At the DFT-LDA level, Ta2WGe2Si4 (space group C222) shows a density of states N(E) averaged over approximately E_F ± 0.2 eV of 0.237 states/eV per atom.
According to HSE06 hybrid DFT, YScCSe (space group P-6m2) (remark: doubtful) has a calculated lowest direct bandgap of 1.172 eV.
According to PET-MAD-S 1.6 (machine-learned potential), TaPSe (space group Immm) has a volume of 17.3 Å^3/atom.
At the BEEF-vdW level, SrZnC2O6 (space group R-3) (remark: without LO-TO splitting) shows a maximum zone-center phonon frequency (no LO-TO splitting) of 1365 cm-1.
According to GGA-PBEsol, Zr2Ni2AlSb (space group I-42d) has a formation enthalpy of -0.73 eV per atom.
According to r2SCAN meta-GGA, NbIrCo (space group P6_3/mmc) (uniaxial strain ε = +2.4% along [11-20]) has a density of states N(E) averaged over approximately E_F ± 0.2 eV of 0.752 states/eV per atom, an E(ε) − E(0) of 8.620 meV/atom and an axial stress under uniaxial loading (tensile positive) of 8.283 GPa.
According to DFT-LDA, Ca2SbI (space group R-3m) has a lowest ω_opt(Γ) (< 0 if imaginary) of 57.40 cm-1.
At the HSE06 hybrid DFT level, VRuCoSi3 (space group R3m) (under biaxial strain of +2% in the (0001) plane, other dimensions fixed) shows a density of states N(E) averaged over approximately E_F ± 0.2 eV of 0.400 states/eV per atom, an E(ε) − E(0) of 14.82 meV/atom and a mean in-plane stress σ_∥ (positive = tensile) of 8.168 GPa.
At the r2SCAN meta-GGA level, SrCa2P2 (space group P-3m1) shows a ρ of 2.663 g cm⁻³, a nearest-neighbor distance averaged over all atoms of 2.920 Å, a lattice parameter along the a axis of 4.699 Å, a unit cell dimension c of 7.490 Å and a ⟨d⟩ from the Ca site to its 4 NNs of 2.874 Å.
According to DD-PBE0, FrScS2 (space group P6_3/mmc) has a calculated band gap of 2.78 eV.
At the SCAN+rVV10 level, W4AlGe (space group I422) shows a formation enthalpy of 0.22 eV per atom.
According to GGA-PBEsol, YWO4 (space group Cmmm) (remark: doubtful) has a lowest ω_opt(Γ) (< 0 if imaginary) of 31.60 cm-1.